Computed values

Within DFT-HSE06, the zinc–lithium complex (Zn_Ga–Li_i) in monoclinic gallium sesquioxide (charge +1, spin 1/2, on the Ga site with 4 O at a mean 1.84 Å, about C1 symmetry, nucleus: Ga with 4 O at 1.81 to 1.90 Å, 1.9 Å from the atom with the most spin) is found to have a ⁶⁹Ga nuclear quadrupole coupling eQV_zz/h of 29.9 MHz, a η_EFG of 0.57, an atomic spin population (Voronoi partitioning) of -0.004 electrons, a local s-channel spin population (PAW-sphere projection) of -0.003 electrons, a p-projected spin magnetization within the atom's PAW sphere of -0.007 electrons and an integrated d spin density inside the atomic PAW sphere of 0.003 electrons.
The arsenic–fluorine complex (As_N–F_N) in gallium mononitride (GaN) (charge +1, spin 1/2, about C1 symmetry, nucleus: Ga with 4 N at 1.94 to 1.96 Å, 3.15 Å from the atom with the most spin) was studied in PBEsol on HSE06 geometries (remark: this charge is never the stable one), where its ⁶⁹Ga nuclear quadrupole coupling eQV_zz/h equals 5.35 MHz and its atomic spin population (Voronoi partitioning) equals 0.008 electrons.